Computed values

| formula | symmetry | case | method | remark | result | experiment |
|---|---|---|---|---|---|---|
| Cd4GeSe6 | Cc | - | r2SCAN | - | shear modulus of elasticity 17 GPa; elastic modulus 44 GPa | - |
| Li2Cu3Si | R-3m | - | r2SCAN | - | minimum over directions of the phonon-limited resistivity ρ at 300 K (r2SCAN, with SOC correction if any) 8.47 μΩ·cm | - |
| Sr3Al2As4 | C2/c | - | r²SCAN+rVV10 | - | calculated smallest direct band-gap energy E_g,dir 1.48 eV | - |
| wurtzite-stannite copper zinc silicon sulfide | - | gap: HSE06, wavelength: 1550, thickness: 500 | an independent-particle absorption spectrum (r²SCAN+rVV10, shifted to HSE06's gap) | - | calculated blueshift of the optical absorption onset from the electronic band gap 0.28 eV; n(1550 nm) 2.52; birefringence (λ = 1550 nm) 0.077 | - |
| GeS | Cmcm | - | r²SCAN+D4 | - | formation energy -0.28 eV atom⁻¹ | GeS (orthorhombic, Pnma): formation enthalpy = -69 kJ/mol |
| AgAlGeSe4 | I-4 | - | r²SCANh | - | calculated E_g 2.43 eV | AgAlGeSe4 (phase not stated): band gap = 2.02 eV |
| Mg2CdO3 | P-3m1 | - | DD-r²SCANH with spin-orbit coupling | - | calculated E_g 4.97 eV | - |
| Sc2BiTe | R-3m | - | r²SCAN, for the best-conducting or the mean polarisation | above a zero of ε1 at 0.99 eV that is too damped to count | energy ħω_pl of the lowest plasma resonance (highest-conductivity or mean polarisation) 15.92 eV | - |